formula & symmetry & system & method & mean outward shift of the defect site's first shell of neighbours [Å] & largest shift of a host atom [Å] \\
\hline
ScGa$_2$AlN$_4$ & No. 65 & neutral aluminum vacancy, 32-atom host supercell & DFT-r2SCAN & 0.156 & 0.200 \\
RbKZnGe & No. 38 & neutral zinc vacancy, 32-atom host supercell & DFT-r2SCAN & -1.010 & 1.677 \\
Sn$_3$GeO$_8$ & No. 8 & neutral tin vacancy (site 1 of 3), 36-atom host supercell & DFT-r2SCAN & 0.078 & 0.205 \\
Sc$_2$Ru$_{12}$P$_7$ & No. 174 & neutral phosphorus vacancy (5-fold site), 42-atom host supercell & DFT-r2SCAN & -0.162 & 0.358 \\
Ga6Al2P5As3 & Pm & neutral Ga vacancy (site 3 of 6), 32-atom cell & DFT-r2SCAN & -0.075 & 0.242 \\
IrNi$_3$Si$_2$ & No. 26 & neutral silicon vacancy (next to 4 Ir and 5 Ni), 24-atom host supercell & DFT-r2SCAN & -0.033 & 0.095 \\
TiSnS$_2$Se$_2$ & No. 8 & neutral sulfur-on-titanium antisite defect, 36-atom host supercell & DFT-r2SCAN & 0.026 & 0.240 \\
CaLaRh$_2$ & No. 123 & neutral lanthanum vacancy, 32-atom host supercell & DFT-r2SCAN & -0.009 & 0.295 \\
PtAu$_4$ & No. 87 & neutral gold-on-platinum antisite defect, 30-atom host supercell & DFT-r2SCAN & 0.019 & 0.031 \\
ScZrPd4Ga2 & P-6m2 & neutral Sc-on-Zr antisite, 32-atom cell & DFT-r2SCAN & 0.008 & 0.015 \\
Na$_2$PtTe$_2$ & No. 36 & neutral sodium vacancy (8-fold site), 30-atom host supercell & DFT-r2SCAN & 0.020 & 0.175 \\
ZnPo (zinc polonide) & No. 216 & neutral polonium vacancy, 32-atom host supercell & DFT-r2SCAN & -0.725 & 0.725 \\
LiTiNO & No. 59 & neutral lithium vacancy, 32-atom host supercell & DFT-r2SCAN & 0.049 & 0.083 \\
InGa4Al2N7 & Cm & neutral N vacancy (site 3 of 7), 42-atom cell & DFT-r2SCAN & -0.079 & 0.247 \\
Ti$_2$NbPd & No. 123 & neutral niobium-on-titanium antisite defect, 32-atom host supercell & DFT-r2SCAN & 0.020 & 0.025 \\
BaMg$_3$La$_2$ & No. 123 & neutral lanthanum vacancy, 24-atom host supercell & DFT-r2SCAN & -0.114 & 0.647 \\